The Ga(Cd) defect in CdInAlO4 in Imma (1 in 4) was studied in DFT (PBE), where its substitution energy equals -0.2 eV.

Within r2SCAN+SOC, the (100) surface of TaZrCu in I4mm (4.3 Å film) is found to have a DOS within ~0.2 eV of EF of 1.211 states/eV per atom.

Within DFT (PBEsol), the (11-20) surface of In4NP2As in R3m (4.0 Å film) is found to have an electron affinity (EA) of 3.8 eV.

Within r2SCAN meta-GGA, NiAl5 in P2/m is found to have a lattice parameter a of 4.733 Å, a unit cell dimension b of 2.803 Å and a c of 6.554 Å.

Within PBE+D3, Mg4SnSiO8 in F-43m is found to have a volume of 11 Å^3/atom.

RhPb2(101) in I4/mcm (6.7 Å film) was studied in DFT (PBEsol), where its DOS within ~0.2 eV of EF equals 0.597 states/eV per atom.

Pb substituting for Sb in IrSb3 in Im-3 (1 in 24) was studied in DFT (PBEsol) (remark: doubtful), where its total spin moment per cell equals 0.174 Bohr magnetons and its maximum local spin moment equals 0.017 Bohr magnetons.

Sn2Ge3SiN8 in Cm was studied in DFT (PBEsol), where its lattice parameter a equals 10.29 Å, its unit cell dimension b equals 5.942 Å and its c equals 6.001 Å.

Within DFT (PBEsol), the Cd(Mg) defect in MgW in Cmmm (under -1% of biaxial strain in the (010) plane, 1 in 18) is found to have a lattice parameter a of 3.321 Å, a unit cell dimension b of 4.259 Å, a c of 4.651 Å, a mean dopant–neighbour distance over the 14 closest atoms of 2.971 Å and a ΔV_atom/V_atom of 0.077 %.

Within DFT (PBEsol), CoNi2Si6(001) in Immm (5.7 Å film) is found to have an electron work function of 5.0 eV.

Within DFT (PBEsol), the (11-20) surface of hcp Al in P63/mmc (7.1 Å film) (remark: doubtful) is found to have a DOS within ~0.2 eV of EF of 0.513 states/eV per atom.

Within DFT (PBEsol), NaHfGa8 in C2/m is found to have a formation energy from the elements of -0.1 eV/atom.

Within DFT (PBEsol), the (11-20) surface of TaWN2 in P3m1 (9.1 Å film) is found to have an electron work function of 4.3 eV.

The Au(Al) defect in HfAl2 in Fd-3m (25% Au) was studied in DFT (PBE), where its DOS within ~0.4 eV of EF equals 0.639 states/eV per atom.

Within r2SCAN meta-GGA, the neutral V(Ru) defect in BaRu2P2 in I4/mmm (25-atom cell, from the pure elements) (remark: doubtful: it includes the strain energy of another functional's geometry) is found to have a ΔEf of 2.2 eV.

The B(C) defect (site 2 of 6) in HfSi5C6 in Pm (1 in 12) was studied in DFT (PBE) (remark: doubtful), where its total spin moment per cell equals 0.291 Bohr magnetons and its maximum local spin moment equals 0.051 Bohr magnetons.

Within TPSS, CoCu3 in Pm-3m (remark: doubtful: it includes the strain energy of another functional's geometry) is found to have a formation energy from the elements of 0.2 eV/atom.

Within DFT (PBEsol), the (001) surface of BaSi in Cmcm (22.5 Å film) is found to have an electron work function of 2.5 eV.

Within DFT (PBEsol), CaZnHf2O4F4 in Cm is found to have an electron band mass of 0.63 mₑ.

Within DFT (PBE), CaAl2Si2 in P-3m1 is found to have a DOS within ~0.4 eV of EF of 0.136 states/eV per atom.

Within revPBE+D3, the (11-20) surface of Cd3SeTe2 in P3m1 (6.9 Å film) is found to have an ionisation energy of 5.3 eV.

The (010) surface plane of cesium peroxide (CsO) in Immm (9.5 Å film) was studied in r2SCAN meta-GGA, where its ionisation energy equals 2.4 eV.

Cd3ZnTe4(010) in Cm (11.3 Å film) was studied in DFT (PBEsol), where its ⟨dNN⟩ equals 2.688 Å, its film thickness (nucleus to nucleus) equals 9.608 Å and its minimum atomic pair distance r_min equals 2.561 Å.

The (001) surface of Hf2NbN3 in Cmcm (4.5 Å film) was studied in r2SCAN+rVV10, where its electron work function equals 3.2 eV.

Within DFT (PBEsol), the neutral Co(Cr) defect (next to 1 Co and 3 Ni) in Cr2CoNiSb2 in R3m (24-atom cell) is found to have a mean outward relaxation of the nearest neighbours around the defect of -0.052 Å and a largest displacement of a host atom of 0.062 Å.

The Pb(Mg) defect in Mg2InSn in Cmmm (6.25% Pb) was studied in DFT (PBE), where its lattice parameter a equals 6.677 Å, its unit cell dimension b equals 8.719 Å, its c equals 3.345 Å, its mean dopant–neighbour distance over the 12 closest atoms equals 3.329 Å and its ΔV_atom/V_atom equals 1.798 %.

Ga3AlN4 in C2/m was studied in DFT (PBE), where its lattice parameter a equals 9.899 Å, its unit cell dimension b equals 2.984 Å and its c equals 5.172 Å.

The S(P) defect in Ga3NPAs in P3m1 (1 in 4) was studied in DFT (PBE), where its substitution energy equals -0.3 eV.

hexagonal iron selenide was studied in r2SCAN meta-GGA, where its DOS within ~0.4 eV of EF equals 1.067 states/eV per atom, its spin polarisation in the vicinity of the Fermi level equals -45.90 % and its maximum local spin moment equals 2.863 Bohr magnetons.

Within PET-OMAD-S (machine-learned potential), rock-salt SrTe in Fm-3m is found to have a volume of 36 Å^3/atom.

A sheet of TiZrNTe2 in R3m (1 layer) was studied in PBE+D3(BJ), where its formation energy from the elements equals -1.0 eV/atom.

PbSnTe2(11-20) in R-3m (4.5 Å film) was studied in DFT-LDA, where its γ_surf equals 0.3 J/m2.